| crystal | space group | theory | result |
|---|---|---|---|
| Dy3TaO7 | C2221 | DFT (r2SCAN) | mean Bader charge (Dy) 2.21 e; mean Bader charge (Ta) 3.04 e; mean Bader charge (O) -1.38 e |
| Ce2N2Te | I4/mmm | r²SCAN+SOC | valence spin splitting 0.00 meV; valence spin splitting coefficient α 0.00 eV Å; conduction spin splitting 0.00 meV; conduction spin splitting coefficient α 0.00 eV Å |
| Zr2Ni9Ge | P4/mmm | DFT (r2SCAN) | unscreened plasma energy of free electrons 2.09 eV; least unscreened plasma energy over polarisations 1.59 eV; lowest plasmon 16.01 eV; plasmonic quality −ε1/ε2 at 633 nm 0.20; sunlight absorbed by an opaque piece 39 %; daylight through a 10 nm film 17 % |
| CrNpMoO6 | P-31c | r²SCAN+U | energy above hull 181 meV/atom; density 7.50 g/cm³ |
| CoTeSe2 | C2/m | DFT (r2SCAN) | mean Bader basin volume (Co) 10.4 Å³; mean Bader basin volume (Te) 31.7 Å³; mean Bader basin volume (Se) 22.9 Å³ |
| Rb2FeF5 | Pnma | r²SCAN+U | mean Bader charge (Rb) 0.91 e; mean Bader charge (Fe) 2.11 e; mean Bader charge (F) -0.79 e |
| Ba2PdBi6 | P-3m1 | r²SCAN+rVV10 | width of hyperbolic range 0.00 eV; mean interband ε2 from 800 to 2500 nm 50 |
| Rb8Bi2Se | Immm | r²SCAN+rVV10 | electrons per atom (filled shells, Se 4p) 5.4; band centre from the valence band top (filled shells, Se 4p) -1.94 eV |
| LaPdGa3 | I-4m2 | DFT (r2SCAN) | electrons per atom (filled shells, Ga 4s) 1.0; band centre from the Fermi level (filled shells, Ga 4s) -6.83 eV; electrons per atom (filled shells, Ga 4p) 2.1; band centre from the Fermi level (filled shells, Ga 4p) -3.02 eV |
| CsLiAuSb | R3m | r²SCAN+rVV10 | interband ε2 (0.5 eV) 12; interband ε2 (0.75 eV) 7.2; interband ε2 (1 eV) 5.8; interband ε2 (1.25 eV) 5.2; interband ε2 (1.5 eV) 6.8; interband ε2 (2 eV) 8.4 |
| MnPd3Sn | C2/c | DFT (r2SCAN) | field gradient Vzz (Mn) -0.50 ×10²¹ V/m²; field gradient's asymmetry (Mn) 0.64; quadrupole coupling size (Mn) 3.99 MHz; highest NQR line (Mn) 1.12 MHz; field gradient Vzz (Sn) 2.63 ×10²¹ V/m²; field gradient's asymmetry (Sn) 0.48 |
| LaAlGe | P63/mmc | DFT (r2SCAN) | states at the Fermi level per eV per atom of its element (La 5d) 0.32; states at the Fermi level per eV per atom of its element (La 4f) 0.11; states at the Fermi level per eV per atom of its element (Al 3p) 0.13; states at the Fermi level per eV per atom of its element (Ge 4s) 0.055; states at the Fermi level per eV per atom of its element (Ge 4p) 0.11 |
| LaAu2Ge2 | P4/nmm | DFT (r2SCAN) | calculated band gap with spin-orbit coupling 0.00 eV |
| Zr3Ti3CoAs2 | P-62m | DFT (r2SCAN) | mean Bader basin volume (Zr) 16.2 Å³; mean Bader basin volume (Ti) 12.5 Å³; mean Bader basin volume (Co) 21.9 Å³; mean Bader basin volume (As) 24.2 Å³ |
| MgTa2N4 | Cmcm | DFT (r2SCAN) | mean Bader charge (Mg) 1.75 e; mean Bader charge (Ta) 2.60 e; mean Bader charge (N) -1.74 e |
| FrCuPuS3 | Cmcm | r²SCAN+rVV10 shifted to the HSE06 gap | calculated onset above band gap 0.49 eV; onset of direct absorption at 10 per μm 1.84 eV; efficiency of an ideal solar cell 0.5 μm thick by direct absorption 19.0 % |